According to r2SCAN meta-GGA, Sb_Ge in La3In4Ge (I4/mcm) (1 of 4 replaced) has a ΔE_sub of -1.10 eV. According to r2SCAN+SOC, Si substituting for Ga in Y2PdGa (P4/mmm) (1 in 8) (remark: doubtful: it includes the strain energy of another functional's geometry) has a ΔE_sub of 0.07 eV. At the GGA-PBEsol level, Al_Ge in stannite CZGeSe (1 of 4 replaced) shows a ΔE_sub of -1.39 eV. At the DFT-LDA level, Na_Mg in Mg2ZrO4 (I4_1/amd) (1 of 8 replaced) (remark: doubtful: it includes the strain energy of another functional's geometry) shows a ΔE_sub of 4.75 eV. According to HSE06 hybrid DFT, In_Sn (site 1 of 4) in NiAg11Sn4 (Pmm2) (1 of 8 replaced) (remark: doubtful: it includes the strain energy of another functional's geometry) has a ΔE_sub of -0.24 eV. According to r2SCAN meta-GGA, Co substituting for Cu in Ca2YCu2 (P4/mbm) (1 in 12) (remark: doubtful) has a ΔE_sub of 1.05 eV. According to HSE06 hybrid DFT, Br_Se (site 5 of 5) in Hg6SSe5 (P1) (1 of 10 replaced) (remark: doubtful: it includes the strain energy of another functional's geometry) has a ΔE_sub of -0.07 eV. At the GGA-PBEsol level, Sn_Al in hcp aluminium (P6_3/mmc) (1 of 48 replaced) (remark: doubtful) shows a ΔE_sub of 0.67 eV. According to PBEsol+D3(BJ), Pb_Ag (next to 8 Ag, 2 Al and 2 In) in Ag6InAl (P4/mmm) (1 of 24 replaced) (remark: doubtful: it includes the strain energy of another functional's geometry) has a ΔE_sub of 0.96 eV. At the GGA-PBEsol level, Al substituting for Ga in La3Ni4Ga2 (C2/m) (1 in 6) shows a ΔE_sub of 0.16 eV. According to HSE06 hybrid DFT, N_O (next to 2 Zr) in lead zirconate titanate 50/50 (Pb2ZrTiO6) (Cm) (1 of 18 replaced) has a ΔE_sub of 5.25 eV. According to HSE06 hybrid DFT, In_Sn (site 2 of 2) in MgSn4Te5 (C2/m) (1 of 12 replaced) (remark: doubtful: it includes the strain energy of another functional's geometry) has a ΔE_sub of -0.02 eV. According to r2SCAN+SOC, Mo_Sb in Hf4C2SbTe (P-6m2) (1 of 4 replaced) (remark: doubtful: it includes the strain energy of another functional's geometry) has a ΔE_sub of 2.69 eV. At the GGA-PBEsol level, Ga_Au (next to 2 Si) in Ba2Au3Si (Pmm2) (1 of 12 replaced) shows a ΔE_sub of 0.20 eV. According to r2SCAN meta-GGA, Pb substituting for Ge in Cu2GeTe3 (Cc) (1 in 6) has a ΔE_sub of -0.01 eV. At the r2SCAN+D3(BJ)-ATM level, Re_In in indium monoantimonide (InSb) (P3m1) (1 of 18 replaced) (remark: doubtful: it includes the strain energy of another functional's geometry) shows a ΔE_sub of 3.56 eV. At the rVV10 level, I_Te (site 2 of 2) in mitrofanovite Pt3Te4 (R-3m) (1 of 16 replaced) shows a ΔE_sub of 0.11 eV. At the GGA-PBEsol level, Cd substituting for Mg in SrMgAu5 (I-4m2) (1 in 4) shows a ΔE_sub of 0.82 eV. At the r2SCAN meta-GGA level, Cr substituting for Pt (site 1 of 3) in Pt3Al (P4/mbm) (1 in 24) shows a ΔE_sub of 0.11 eV. According to r2SCAN meta-GGA, Bi_Si in tetragonal silicon(IV) sulfide (1 of 16 replaced) has a ΔE_sub of 2.80 eV. According to GGA-PBEsol, Cu substituting for Pb in zero-dimensional perovskite Cs4PbBr6 (R-3c) (1 in 4) has a ΔE_sub of 2.42 eV. According to optPBE-vdW, Al_Ga in Mg2PdGa3 (P6_3/mmc) (1 of 18 replaced) (remark: doubtful: it includes the strain energy of another functional's geometry) has a ΔE_sub of -0.23 eV. According to MS-PBEl, S_C (next to 4 Si) in GeSi5C2 (P3m1) (1 of 8 replaced) (remark: doubtful: it includes the strain energy of another functional's geometry) has a ΔE_sub of -0.68 eV. At the vdW-DF2 level, Cl substituting for F in MgTl2MnF6 (Fm-3m) (1 in 18) (remark: doubtful: it includes the strain energy of another functional's geometry) shows a ΔE_sub of 2.67 eV.